Simulation summary

compound & system & functional & remark & standard deviation among samples of the formation energy at the energetically most favorable site, charge +1 [eV] & SD over samples of E_f at the most stable site (q = -1, hydride only at q = -1) [eV] \\
\hline
H_i in amorphous InGaZnO4 generated with a cooling rate of 3 K/ps & Fermi level at the conduction band minimum, against ½H2 & HISS & a learned potential made the glass; not checked against measurements & 0.23 & 0.10 \\